## In2Ge2Te(110) surface [I41/amd, No. 141]
r2SCAN+rVV10 results
WF: 4.53 eV

## CuNiHfO4 [P2/c, No. 13]
r2SCAN+U results
formation energy: -2.20 eV atom⁻¹

## SrMn2GaGe [I4mm], (001) surface
r²SCAN results
E_surf: 1.16 J/m²

## 2H-silicon carbide [P63mc, No. 186]
HSE06 results
calculated Eg^dir: 5.06 eV
measured: SiC (3C, F-43m): smallest direct gap 6.0 eV (298 K)

## CoAuSe2 [R-3m], no spin
r2SCAN+rVV10 results
calculated band gap: 0.00 eV

## CuRu2OI6 [C2/m, No. 12]
r2SCAN+rVV10 results
formation energy: -0.26 eV atom⁻¹

## CoMnTe2 [P-4m2, No. 115]
r2SCAN+rVV10 results
formation energy: -0.24 eV atom⁻¹

## Ba3RuO5 [P4/mmm, No. 123], treated as non-magnetic
r²SCAN results
volumetric mass density: 6.64 g/cm³
E_coh per atom: 5.34 eV atom⁻¹
total DOS at the Fermi energy: 0.462 per eV per atom

## Nb4B [Pmc21, No. 26]
r²SCAN results
volumetric mass density: 8.25 g/cm³
energy above the convex hull of competing phases: 36 meV per atom
E_coh per atom: 6.70 eV atom⁻¹
total DOS at the Fermi energy: 0.82 per eV per atom

## BaNiTeO6 [P312, No. 149]
r2SCAN+U results
volumetric mass density: 5.40 g/cm³
energy above the convex hull of competing phases: 14 meV per atom

## CaCeEuYBi2Au2O12 [P1, No. 1]
PBEsol results
K0: 101 GPa

## Cu2SnTaTe5 [C2]
r2SCAN+rVV10 results
volume: 31.5 Å³/atom

## MgVCrCuZnSn [Cm, No. 8]
r²SCAN results
largest atom-resolved magnetic moment: 3.37 μ_B
magnetization: 0.00 T
modulus of the electron spin polarization P(EF): 0.00 %

## Sr2FeAuS4 [Pmm2, No. 25]
r²SCAN results
calculated band gap: 0.90 eV

## Li6Ni2CuN3 [P-3m1, No. 164]
r²SCAN results
modulus of rigidity (G): 46 GPa
Young's modulus of elasticity: 115 GPa

## FeCrO3 [R-3, No. 148]
r2SCAN+U results
modulus of rigidity (G): 91 GPa
Young's modulus of elasticity: 230 GPa

## NaCuMnGeO4 [P2/c]
r2SCAN+U results
volume: 11.2 Å³/atom

## La2Th2Pu [R-3m, No. 166]
r2SCAN+rVV10 results
total magnetic moment per atom: 1.34 μB per atom

## ThMnSiN(102) surface [P4/nmm, No. 129]
r²SCAN results
WF: 3.95 eV

## C38-type manganese aluminum germanide
r²SCAN results
volumetric mass density: 5.74 g/cm³
energy above the convex hull of competing phases: 24 meV per atom
total DOS at the Fermi energy: 0.30 per eV per atom
measured: density 5.65 g/cm³ (tetragonal)

## NbVS3 [P21/m, No. 11]
r2SCAN+rVV10 results
volume: 17.5 Å³/atom

## CaYMnC2 [Pnma, No. 62]
r²SCAN results
volumetric mass density: 4.32 g/cm³
energy above the convex hull of competing phases: 84 meV per atom
E_coh per atom: 5.16 eV atom⁻¹
total DOS at the Fermi energy: 0.08 per eV per atom

## Na2MgS2 [Ibam]
r2SCANh results
volume: 22.4 Å³/atom

## InAl4N5(001) surface [P21, No. 4]
r²SCAN results
E_surf: 2.17 J/m²

## TiTaO3 [Pmn21]
r2SCAN+U results
largest atom-resolved magnetic moment: 0.60 μ_B
magnetization: 0.00 T
E(lowest non-FM order) − E(FM): -57 meV per magnetic atom

## Au2ZrGeNbAsO10 [P21, No. 4], treated as non-magnetic
r²SCAN results
formation energy: -1.84 eV atom⁻¹

## molybdenum tetrafluoride [I4/m, No. 87]
r2SCAN+U+rVV10 results
volume: 13.4 Å³/atom

## Mn3RuSb4 [P-3m1, No. 164]
r2SCAN+rVV10 results
largest atom-resolved magnetic moment: 3.89 μ_B
magnetization: 0.00 T
modulus of the electron spin polarization P(EF): 0.00 %
E(lowest non-FM order) − E(FM): -11.1 meV per magnetic atom

## HfSnF6 [R-3, No. 148]
derived from VASP (r2SCAN) and from the RPA on formation and cohesion (on r2SCAN's orbitals) results
RPA formation energy minus that of the density functional: 0.15 eV atom⁻¹

## ZrNiAg2 [P4/nmm, No. 129]
r²SCAN results
formation energy: -0.11 eV atom⁻¹

## Sc3MgPtP5 [R3m, No. 160]
r2SCAN+rVV10 results
volumetric mass density: 4.59 g/cm³
E_coh per atom: 5.04 eV atom⁻¹
total DOS at the Fermi energy: 0.20 per eV per atom

## orthorhombic Li2NiO2
r2SCAN+U results
calculated band gap: 2.15 eV